We ran LDA on CuScF2I2 (P4mm) (remark: doubtful: it includes the strain energy of another functional's geometry) and found that its formation energy is -2.18 eV/atom.

When m-Li2ZrO3 (biaxial ε∥ = +1%, (001) plane) is calculated with mBJ, the conduction-band effective mass is 1.02 m₀.

When ordered LiBr0.5Cl0.5 (R-3m) is calculated with revPBE+D3(BJ) (remark: doubtful: it includes the strain energy of another functional's geometry), the energy per atom referenced to the P4/mmm atomic arrangement is -5.995 meV atom⁻¹.

When ordered In0.75Ga0.25Se0.75S0.25 (P3m1) (biaxially strained by +2.4% in the (0001) plane, cell otherwise fixed) is calculated with PET-OMat-S+D3(BJ) (machine-learned potential), the lowest q = 0 optical phonon frequency ν_opt (minus sign if imaginary) is 17.35 cm^-1.